Computed values

Cl/Cu(110) with 2.8 Cl atoms nm⁻² adsorbed on the originally clean surface (0.72 nm² cell) was studied in rev-vdW-DF2//r2SCAN+rVV10 (remark: r2SCAN+rVV10 missed its lab check on level shifts), where its electron work function equals 5.48 eV and its work function change upon surface modification equals 0.75 eV. Within GGA-PBEsol, anatase TiO2 with 1 Sr for Ti and 2 F for O in 16 formula units (lowest arrangement found, stress-free, space group P-4m2, the ideal anatase cell's axes a ≤ b) (remark: the same calculation in PBEsol on the r2SCAN+rVV10 structure missed its lab check) is found to have an ε<sub>∞</sub>,aa of 6.16, a bb component of the electronic dielectric tensor of 6.16 and a high-frequency dielectric constant along c of 5.83. Within transition-state theory on optB88-vdW//r2SCAN+rVV10, the reaction N-H* + RuCp2 → N-Ru(C5H5)* + CpH (RuCp2 = bis(cyclopentadienyl)ruthenium) on amorphous Si<sub>3</sub>N<sub>4</sub> with 4.3×10¹⁴ cm⁻² NH<sub>2</sub> and 4.3×10¹⁴ cm⁻² NH (1.16 nm² cell, gas at 10 Pa) (remark: not checked against measurements; its edge-sharing tetrahedra may be unusually reactive; one patch of a glass that a learned potential made; the slab has a lower form) is found to have an E<sub>a</sub>,des of the gaseous product at 250 °C (Arrhenius) of 0.79 eV and a log10 k<sub>des</sub> (k<sub>des</sub> in s⁻¹) for the gaseous product at 250 °C of 10.8. Within GGA-PBEsol, CoSi<sub>2</sub> in Fm-3m, cubic (fluorite-type structure, in tension along [100], other stresses relaxed) (remark: past the first instability in r2SCAN) is found to have a true stress in tension at 60% strain of 41.1 GPa, a true stress in tension at 62.5% strain of 40.8 GPa, a true stress in tension at 65% strain of 40.5 GPa and a true stress in tension at 67.5% strain of 40.1 GPa. Within HSE06, an O atom (bonded to 3 Hf at 2.02 to 2.18 Å; 3.6 Å from the defect's centre; 3.0 Å into the amorphous HfO2 from the interface) at an O vacancy (charge 0; 0.9 Å into the amorphous HfO2 from the interface) in a stack of HfO2 on Si(001) (remark: one small model of the interface) is found to have an IAO partial charge on O in the ground state of -0.76 e. The reaction Si2H6(g) → SiH3* + SiH3* (dissociative adsorption; the two halves go to the two atoms of one dimer) at whichever two nearby dimer atoms give the lowest path (bare Ge and bare Ge) on clean Ge(001)-(2×1) (2.56 nm² cell) was studied in r2SCAN+rVV10 (remark: not checked against measurements), where its reactant adsorption energy (negative if bound) equals -0.54 eV and its reaction energy ΔE, separated reactants → product equals -1.96 eV. polar orthorhombic (Pca21) ZrO2 with Si on 12.5% of the cation sites, with the dopants filling adjacent cation planes in turn, normal to the polar phase's a axis (stress-free, Zr28Si4O64 cell) was studied in r²SCAN (remark: not checked against measurements), where its B<sub>VRH</sub> equals 202 GPa and its shear modulus G (VRH) equals 89 GPa. a 5-atom Co cluster on bare monoclinic HfO2(-111) (lowest form found, unreacted with the surface) was studied in rev-vdW-DF2 (remark: the same calculation in r2SCAN+rVV10 missed its lab check; rests on an intact structure that is metastable against reacting with the surface; the flat form isn't level), where its cluster binding energy per atom vs. separated adatoms on the surface (positive = bound) equals 1.54 eV and its adatom detachment energy (one atom, final state an isolated adatom) equals 1.80 eV. A Cu interstitial (Cu<sub>i</sub>) in sapphire (Al<sub>2</sub>O<sub>3</sub>) was studied in r²SCAN (remark: this charge state isn't settled), where its net atomic charge of Cu from Bader analysis, defect charge state +3 equals 1.34 e, its net atomic charge of Cu from Bader analysis, defect charge state +2 equals 1.07 e, its net atomic charge of Cu from Bader analysis, defect charge state +1 equals 0.55 e and its net atomic charge of Cu from Bader analysis, defect charge state -1 equals -0.74 e. cyclo[C(CH)CCCHCH] adsorbed on Si-terminated IrSi(011) (axes b < a < c) was studied in RPBE//rev-vdW-DF2 (remark: the same calculation in rev-vdW-DF2 missed its lab check), where its E<sub>form</sub> using CH<sub>4</sub> gas and H<sub>2</sub> gas as references equals 9.03 eV. Within HSE06 on r2SCAN geometries, a Zn atom (bonded to 5 O at 1.94 to 2.23 Å) in amorphous Ga-Zn oxide (Ga:Zn = 2:1) (defect-free, quenched sample 1) (remark: such values missed their lab check; a learned potential made the glass) is found to have a ⁶⁷Zn quadrupolar coupling constant C_Q of -17.0 MHz. The reaction Hf(OiPr)4 → Hf(OiPr)3* + OiPr* (Hf(OiPr)4 = tetraisopropoxohafnium) on Co native oxide surface model: wurtzite CoO(0001), 5.7 OH/nm², all bridging (1.40 nm² cell, gas at 10 Pa) was studied in transition-state theory on r2SCAN+rVV10 (remark: this method missed its lab check on sticking probabilities; includes a rearrangement of the surface; the saddle may be that of another motion; with estimated vibrations), where its lg(A/s⁻¹) for the forward reaction of the adsorbed reactant, T = 250 °C equals 13.1 and its log10 of the forward rate constant from the adsorbed state (s⁻¹) at 250 °C equals 2.2. Within LAK, oxygen vacancy in TaN(001)/a-Al<sub>2</sub>O<sub>3</sub>/TaN(001) stack with 4.8 extra O atoms per nm² (4.1 Å from the electrode's outer plane at interface 1, in the amorphous Al2O3, at a site bonded to 3 Al, 8.0×10¹³ per cm²) (remark: one site in one model; includes a wider rearrangement of the stack; not checked against measurements) is found to have a defect formation energy, E<sub>F</sub> set by the metal electrode, μ from the total energy of the O<sub>2</sub> molecule of 7.01 eV, an O scavenging energy with the electrode interior taking up this site's O interstitially (negative = energy gain) of 5.55 eV and an energy to move O from this site to the nearer interface (negative if favorable) of 4.05 eV. the reaction POCl(g) + e⁻ → PO(g) + Cl⁻(g) was studied in PBE0-D3(BJ)//ωB97X-D3(BJ) (remark: not checked against measurements), where its reaction threshold energy from thermochemistry at 0 K equals 0.28 eV. a free-standing (01-11) film of 6 cation layers cut from hexagonal (P-3m1) La2O3 (indexed on a 3.9 × 3.9 × 6.1 Å cell, 2×1 cell, with 1 H2O taken up on each face per 55 Å² cell) was studied in one-shot HSE06 on r2SCAN+rVV10 orbitals and geometries (remark: the same calculation in r2SCAN+rVV10 missed its lab check), where its E<sub>surf</sub> (mean of both faces, relative to the crystal and free H2O at 0 K) equals 0.21 J/m^2 and its E<sub>ads</sub> per H<sub>2</sub>O on the clean slab (negative if exothermic) equals -1.579 eV. The reaction O-H* + Ru(tmm)(CO)3 → O-Ru(CO)3(tmm·H)* (Ru(tmm)(CO)3 = tricarbonyl(trimethylenemethane)ruthenium) at a full inhibitor layer of butanoic acid (bound by nPrCOOH + OH* → C4H7O2* + H2O; 3.4 per nm²) on amorphous SiO<sub>2</sub> surface with an OH density of 4.1 nm⁻² (1.45 nm² cell) was studied in r2SCAN+rVV10 (remark: not checked against measurements; one patch of a glass that a learned potential made; the slab has a lower form), where its final-state energy with products adsorbed, relative to reactants at infinite separation equals 0.78 eV.